First-principles data

Compound & Space group & System & Theory & Remark & Result & observed \\
\hline
CrSb$_{3}$Se$_{6}$S$_{2}$ & C2/m & - & PBEsol+DMFT & - & largest lasting moment of a d shell in the paramagnet 2.737 μB; largest instantaneous moment of a d shell 3.082 μB & - \\
Na4InBr5 & I4/m & (100) surface, 4.8 Å film & HSE06 & - & electron affinity 2.2 eV & - \\
InSb$_{3}$S$_{2}$Te$_{4}$ & P1 & - & HISS & - & computed smallest direct gap 1.160 eV; hole mass (harmonic mean over directions) 0.277 m_e & - \\
Ni$_{2}$MnGa intermetallic & I4/mmm & (100)-oriented surface, thickness t = 7.5 Å & PBEsol & - & surface energy 2.1 J/m2 & - \\
NaNiO$_{2}$ (sodium nickel oxide) & P2$_{1}$/c & (110)-oriented surface, thickness t = 11.7 Å & HSEsol & - & largest spin moment on one atom 1.574 μB & - \\
In$_{5}$Al$_{2}$NP$_{6}$ & Cm & - & PBEsol & - & bulk modulus 78 GPa & - \\
Nb4NiP & P4/mcc & - & r2SCAN & - & lattice constant a 6.147 Å; lattice constant c 4.955 Å & - \\
C15 TiCr$_{2}$ & - & substitutional Sb on the Ti site, doped with 12.5% antimony & LDA & - & density of states within about 0.4 eV of the Fermi level 0.683 states/eV per atom & - \\
Fe$_{3}$Al (triiron aluminide) & Fm$\bar{3}$m & - & MS-PBEl & - & density of states within about 0.4 eV of the Fermi level 0.896 states/eV per atom; spin polarisation near the Fermi level -50.62 %; largest spin moment on one atom 2.396 μB & ordered moment 2.14 μB (ordered bcc, for Fe, Fe site with eight Fe neighbours) \\
CoPtNi$_{3}$Al$_{5}$ intermetallic & P4mm & neutral Al vacancy (site 5 of 5), vs. pure elements, 40 atoms/cell & SevenNet-l3i5 (machine-learned potential) & - & defect formation energy 2.1 eV & - \\
SrCa4S5 & C2/m & neutral Ca vacancy (site 2 of 2), 30-atom cell & r2SCAN & doubtful: the moment doesn't fit the electron count, so bands are partly filled on this k-mesh & net spin moment of the cell 1.667 μB; largest spin moment on one atom 0.241 μB & - \\
Sn3O4 & P21/c & Mo substituting for Sn (3-fold site), 1 in 12 & r2SCAN+rVV10 & - & lattice constant a 7.760 Å; lattice constant b 4.729 Å; lattice constant c 5.816 Å; mean distance from the doped site to its 3 nearest neighbours 1.975 Å; change in volume per atom -5.738 % & - \\